Simulation summary

PET-OMat-S (machine-learned potential) predicts that PbScBa6O2 (space group P4/mmm, tetragonal) (ordered, space group P4/mmm, 67% unlike pairs) has an energy relative to the ordered Fm-3m structure of 1.977 meV per atom.
PET-OMat-S (machine-learned potential) gives NiPtFe6 (space group P4/mmm, tetragonal) (ordered, space group P4/mmm, 33% unlike pairs) (remark: doubtful: it relaxed to a cell whose proportions differ from the given one's by over 8%) an energy relative to the ordered Fm-3m structure of -14.61 meV per atom.
BLYP+U gives Ba2TiSnO6 (space group P4/mmm) (P4/mmm order with 67% unlike pairs) (remark: doubtful: it includes the strain energy of another functional's geometry) an energy relative to the ordered Fm-3m structure of 6.007 meV per atom.
WC predicts that BiAgSr2 (space group P4/mmm, tetragonal) (ordered, space group P4/mmm, 67% unlike pairs) (remark: doubtful: it includes the strain energy of another functional's geometry) has an energy relative to the ordered Fm-3m structure of 60.76 meV per atom.
r2SCAN gives barium magnesium tungstate (space group P4/mmm, tetragonal) (ordered, space group P4/mmm, 67% unlike pairs) an energy relative to the ordered Fm-3m structure of 100.8 meV per atom.
SCAN+rVV10 gives TaHfK2O6 (space group P4/mmm, tetragonal) (ordered, space group P4/mmm, 67% unlike pairs) (remark: doubtful: it includes the strain energy of another functional's geometry) an energy relative to the ordered Fm-3m structure of 9.385 meV per atom.
CHGNet 0.3.0 (machine-learned potential) gives MgVF6 (space group P4/mmm) (P4/mmm order with 67% unlike pairs) an energy relative to the ordered Fm-3m structure of 33.96 meV per atom.
BLYP predicts that CuPt6Sb (space group P4/mmm, tetragonal) (ordered, space group P4/mmm, 33% unlike pairs) (remark: doubtful: it includes the strain energy of another functional's geometry) has an energy relative to the ordered Fm-3m structure of -10.30 meV per atom.
PET-OMat-S (machine-learned potential) gives Bi2SnHg (space group P4/mmm, tetragonal) an energy relative to the ordered Fm-3m structure of 17.35 meV per atom.
r2SCAN+SOC predicts that ZnPd2Mg (space group Pm-3m, cubic) has an energy relative to the ordered Fm-3m structure of 3.361 meV per atom.
SG4 gives TiZrHf6N2 (space group P4/mmm, tetragonal) (ordered, space group P4/mmm, 33% unlike pairs) (remark: doubtful: it includes the strain energy of another functional's geometry) an energy relative to the ordered Fm-3m structure of -7.817 meV per atom.
MACE-MPA-0 (machine-learned potential) gives strontium iron molybdenum oxide (space group P4/mmm, tetragonal) (ordered, space group P4/mmm, 67% unlike pairs) an energy relative to the ordered Fm-3m structure of 28.41 meV per atom.